LaCuSe2 (space group P21/c), at 300 K by r2SCAN+rVV10 => median group velocity v$_g$ of the heat carriers in the direction of maximum thermal conductivity 1.6 km/s, median relaxation time τ of the heat carriers in the direction of maximum thermal conductivity 2.3 ps
RaFe2Se4 (space group I4/m), at 300 K by r2SCAN+rVV10 => median group velocity of heat-carrying phonons along the direction of lowest thermal conductivity 1.3 km/s, median phonon lifetime (heat-carrying modes, minimum-κ direction) 8.2 ps
Yb$_3$P$_6$O$_6$N$_8$ (space group P-3, #147), at 300 kelvin by DFT-r2SCAN => median group velocity of heat-carrying phonons along the direction of lowest thermal conductivity 0.93 km/s, median phonon lifetime (heat-carrying modes, minimum-κ direction) 1.4 ps
aluminum monotelluride (space group P6$_3$/mmc, #194), at 600 kelvin by r2SCAN+rVV10 => median group velocity v$_g$ of the heat carriers in the direction of maximum thermal conductivity 1.7 km/s, median relaxation time τ of the heat carriers in the direction of maximum thermal conductivity 22 ps
FeAu$_3$O$_6$ (space group C2/m, #12), at 600 kelvin by r2SCAN+U => median group velocity v$_g$ of the heat carriers in the direction of maximum thermal conductivity 2.5 km/s, median relaxation time τ of the heat carriers in the direction of maximum thermal conductivity 8.4 ps
digold trioxide (space group Fdd2, #43), at 300 kelvin by DFT-r2SCAN => median group velocity v$_g$ of the heat carriers in the direction of maximum thermal conductivity 1.8 km/s, median relaxation time τ of the heat carriers in the direction of maximum thermal conductivity 54 ps
BaCo$_2$(PO$_4$)$_2$ (space group R-3, #148), at 600 kelvin by r2SCAN+U => median group velocity v$_g$ of the heat carriers in the direction of maximum thermal conductivity 2.2 km/s, median relaxation time τ of the heat carriers in the direction of maximum thermal conductivity 2.2 ps
Rb2TiTeO6 (space group R3), at 600 K by DFT-r2SCAN => median group velocity of heat-carrying phonons along the direction of lowest thermal conductivity 1.6 km/s, median phonon lifetime (heat-carrying modes, minimum-κ direction) 4.1 ps
B$_2$S$_2$O$_9$ (space group C2, #5), at 300 kelvin by r2SCAN+rVV10 => median group velocity of heat-carrying phonons along the direction of lowest thermal conductivity 1.4 km/s, median phonon lifetime (heat-carrying modes, minimum-κ direction) 6.0 ps
Rb$_3$AuGe$_4$ (space group Pmmn, #59), at 300 kelvin by DFT-r2SCAN => median group velocity v$_g$ of the heat carriers in the direction of maximum thermal conductivity 2.1 km/s, median relaxation time τ of the heat carriers in the direction of maximum thermal conductivity 8.7 ps
BaIn$_2$O$_4$ (space group Pnma, #62), at 300 kelvin by DFT-r2SCAN => median group velocity v$_g$ of the heat carriers in the direction of maximum thermal conductivity 2.0 km/s, median relaxation time τ of the heat carriers in the direction of maximum thermal conductivity 6.9 ps
t-selenium, at 600 kelvin by r2SCAN+rVV10 => median group velocity v$_g$ of the heat carriers in the direction of maximum thermal conductivity 1.7 km/s, median relaxation time τ of the heat carriers in the direction of maximum thermal conductivity 2.8 ps
Al6(BO3)5F3 (space group P63/m), at 300 K by DFT-r2SCAN => median group velocity v$_g$ of the heat carriers in the direction of maximum thermal conductivity 4.5 km/s, median relaxation time τ of the heat carriers in the direction of maximum thermal conductivity 14 ps
AgSnTeO$_6$ (space group C2/c, #15), at 600 kelvin by DFT-r2SCAN => median group velocity v$_g$ of the heat carriers in the direction of maximum thermal conductivity 2.1 km/s, median relaxation time τ of the heat carriers in the direction of maximum thermal conductivity 6.0 ps
IrAsS$_4$ (space group C2/m, #12), at 600 kelvin by r2SCAN+rVV10 => median group velocity of heat-carrying phonons along the direction of lowest thermal conductivity 1.1 km/s, median phonon lifetime (heat-carrying modes, minimum-κ direction) 41 ps
BaGa$_2$Te$_4$ (space group Cccm, #66), at 300 kelvin by r2SCAN+rVV10 => median group velocity v$_g$ of the heat carriers in the direction of maximum thermal conductivity 1.2 km/s, median relaxation time τ of the heat carriers in the direction of maximum thermal conductivity 17 ps
bismuth disulfide (space group C2/m, #12), at 300 kelvin by r2SCAN+rVV10 => median group velocity of heat-carrying phonons along the direction of lowest thermal conductivity 0.94 km/s, median phonon lifetime (heat-carrying modes, minimum-κ direction) 18 ps
YZnAsO (space group P4/nmm, #129), at 300 kelvin by DFT-r2SCAN => median group velocity of heat-carrying phonons along the direction of lowest thermal conductivity 2.7 km/s, median phonon lifetime (heat-carrying modes, minimum-κ direction) 32 ps
Mg2Te3 (space group C2/c), at 300 K by r2SCAN+rVV10 => median group velocity of heat-carrying phonons along the direction of lowest thermal conductivity 0.94 km/s, median phonon lifetime (heat-carrying modes, minimum-κ direction) 5.9 ps
MgNi$_3$F$_8$ (space group R-3m, #166), at 600 kelvin by r2SCAN+U+rVV10 => median group velocity of heat-carrying phonons along the direction of lowest thermal conductivity 1.2 km/s, median phonon lifetime (heat-carrying modes, minimum-κ direction) 4.2 ps
InRhF$_6$ (space group C2/m, #12), at 300 kelvin by r2SCAN+rVV10 => median group velocity of heat-carrying phonons along the direction of lowest thermal conductivity 1.8 km/s, median phonon lifetime (heat-carrying modes, minimum-κ direction) 5.1 ps
HoBi$_2$O$_4$Br (space group P4/mmm, #123), at 600 kelvin by DFT-r2SCAN => median group velocity of heat-carrying phonons along the direction of lowest thermal conductivity 1.4 km/s, median phonon lifetime (heat-carrying modes, minimum-κ direction) 20 ps
CsTmZnSe3 (space group Cmcm), at 300 K by r2SCAN+rVV10 => median group velocity of heat-carrying phonons along the direction of lowest thermal conductivity 1.1 km/s, median phonon lifetime (heat-carrying modes, minimum-κ direction) 16 ps
GeAsP (space group P2$_1$, #4), at 600 kelvin by r2SCAN+rVV10 => median group velocity of heat-carrying phonons along the direction of lowest thermal conductivity 1.5 km/s, median phonon lifetime (heat-carrying modes, minimum-κ direction) 40 ps